Computed values

Calculations on an O vacancy near the interface of SiO<sub>2</sub> on Si<sub>0.75</sub>Ge<sub>0.25</sub>(001) at the in-plane lattice constant of Si (5.7 Å into the amorphous SiO2 from interface 1, total charge 0, reaction: Si-Si + a free H atom → Si• + H-Si, or a bridge of H) with r2SCAN meta-GGA (remark: one path at one site in one model; the start is hardly a minimum; only H's modes are counted; not checked against measurements) yield a zero-point correction to the forward barrier (with hydrogen) of 0.003 eV, a zero-point correction to the forward barrier (with deuterium) of 0.002 eV, a zero-point correction to the reverse barrier (with hydrogen) of -0.200 eV, a zero-point correction to the reverse barrier (with deuterium) of -0.142 eV, a zero-point correction to the reaction energy (with hydrogen) of 0.203 eV and a zero-point correction to the reaction energy (with deuterium) of 0.144 eV.